C22H14 (P21), nitrogen incorporated on the carbon sublattice (NC), site 2a at 0.4 0.46 0.58
functional: hybrid DFT (HSE06)
(0/+) thermodynamic transition level above the valence band edge: 1.30 eV
(0/+) thermodynamic transition level below the conduction band edge: 1.66 eV

SrAlNbO5 (C2/c), (001) surface, ending in half a plane of SrAlO over O, from the bulk band edges
functional: hybrid DFT (HSE06)
E_vac − E_VBM: 7.21 eV

AgPO3 (P21/c), strontium incorporated on the silver sublattice (SrAg)
functional: hybrid DFT (HSE06)
(-/+) thermodynamic transition level above the valence band edge: 3.11 eV
(-/+) thermodynamic transition level below the conduction band edge: 0.71 eV

(010)-oriented BaMgMnF7 surface (P21/c), terminated by F over F (out of 3 F), 2 F (out of 3 F) and Mg, from the bulk band edges
functional: hybrid DFT (HSE06)
electron affinity (EA): 5.79 eV

(110)-oriented RbCuCl3 surface (C2/c), terminated by RbCl over Rb
functional: DFT (r2SCAN)
surface relaxation Δz of the outer Rb atoms (relative to the slab center, outward positive): -0.26 Å
surface relaxation Δz of the outer Cl atoms (relative to the slab center, outward positive): 0.01 Å

gersdorffite-P213 (NiAsS), (110) face, terminated by S over Ni2AsS
functional: DFT (r2SCAN)
mean in-plane tensile surface stress: 2.1 N/m

(100)-oriented α-Ta3P surface, terminated by TaP over Ta
functional: DFT (r2SCAN)
mean in-plane tensile surface stress: 3.0 N/m

In2AsP (P-4m2), oxygen incorporated on the arsenic sublattice (OAs), in the growth that favours it most
functional: r2SCAN+rVV10 with HSE06 band edges
charge-state +1 formation energy (EF at the VB maximum): 1.01 eV
charge-state 0 formation energy (EF at the VB maximum): 1.84 eV
charge-state -1 formation energy (EF at the VB maximum): 2.96 eV

(100)-oriented In2MoO6 surface (P42/mnm), terminated by O over 2 O
functional: DFT (r2SCAN)
surface relaxation Δz of the outer O atoms (relative to the slab center, outward positive): 0.12 Å

(010)-oriented NaIO2F2 surface (Cmcm), terminated by 2 O over IF2
functional: DFT (r2SCAN)
surface relaxation Δz of the outer O atoms (relative to the slab center, outward positive): 0.01 Å

Cd3SeS2 (Fdd2), cobalt incorporated on the cadmium sublattice (CoCd), site 16b at 0.01 0.08 0.5, in the growth that favours it most
functional: r2SCAN+rVV10 with HSE06 band edges
remark: further charges may be stable
energy of defect formation with the Fermi level at the gap centre: 0.24 eV

(001)-oriented Ba2Y2O5 surface (C2/m), terminated by half a plane of O over Ba, from the bulk band edges
functional: DFT (r2SCAN)
electron affinity (EA): -0.48 eV